Calculated properties

compound; symmetry; system; method; remark; result
radium gallium arsenide RaGaAs; No. 156; -; HSE06; -; "calculated largest energy gap near the Fermi level 0.366 eV; calculated HOMO-LUMO energy gap ΔEHL 0.366 eV"
Mo3VSe8; Imm2; neutral O interstitial, 24-atom cell; LDA; -; DOS within ~0.4 eV of EF 0.150 states/eV per atom
Co₃Ni₄Cu intermetallic; No. 10; neutral Ni on the Co site (site 1 of 2), 32-atom supercell; HSEsol; -; "DOS within ~0.4 eV of EF 0.271 states/eV per atom; spin polarisation near the Fermi level -25.23 %; total spin moment per cell 34.5 μ_B; maximum site-projected spin moment 2.192 μ_B"
barium calcium antimonide BaCaSb; No. 129; (001) surface, 17.6 Å thick film; HSE06; doubtful: it includes the strain energy of another functional's geometry; surface energy per unit area 0.2 J/m2
ScPd₂In₇ intermetallic; No. 139; -; r2SCAN; -; "cell parameter a 4.554 Å; lattice parameter c 21.32 Å; calculated density 7.971 g cm⁻³; avg. NN distance rNN 2.825 Å; minimum distance between any two atoms 2.716 Å"
lead cadmium selenide Pb₂CdSe₃; No. 164; -; r2SCAN; -; formation enthalpy -0.7 eV atom⁻¹
AgInSn intermetallic; No. 216; -; GAM; -; "DOS within ~0.2 eV of EF 0.399 states/eV per atom; average electron speed at the Fermi level 11.84 10⁵ m/s"
hexagonal K₃Bi; No. 194; -; HISS+SOC; -; calculated direct band gap 0.171 eV
Ni₂VPO₇; No. 8; Pd on the Ni site, sublattice concentration 1/6; r2SCAN; doubtful: a missing or small moment may come from starting with too little spin, or none; total spin moment per cell 10 μ_B
LaTi₂Rh₂ intermetallic; No. 139; (100) surface, 6.4 Å thick film; HSE06; -; vacuum work function 3.6 eV
indium bismuth telluride In₃BiTe₄; No. 139; neutral vacant Bi site, 32-atom supercell; PBEsol; -; DOS within ~0.4 eV of EF 0.465 states/eV per atom
manganese vanadium sulfide Mn₂VS₄; No. 12; (001) surface, 5.2 Å thick film; r2SCAN; -; magnetic moment per atom 1.3 Bohr magnetons per atom